First-principles data

compound, case, method, remark, result
H-terminated Si(111) (one H per surface Si atom), "etch step (*Si)Ge(OH)3 + HCl(g) → *SiH + GeCl(OH)3(g) (HCl breaking the last Ge-Si back bond), 1.15 nm² cell", r2SCAN+rVV10, this method missed its lab check on barriers, "E(TS) − E(adsorbed reactants) 1.64 eV; TS energy relative to isolated reactants 1.18 eV; backward activation energy E_a,b (adsorbed products as reference) 1.59 eV"
α-cristobalite SiO2(101) with 4.9 single silanols per nm², "etch step (*CH2)2(*O)SiF + HCl(g) → (*CH2)(*O)SiClF + *CH3 (HCl breaking the Si-C back bond; CH2 in place of two of the site's O neighbours), 1.63 nm² cell", ωB97M-V//r2SCAN+rVV10, r2SCAN+rVV10 missed its lab check on barriers, "forward activation barrier starting from the adsorbed reactant 2.12 eV; transition state energy with respect to the separated reactants 1.66 eV; E_a,rev 1.68 eV"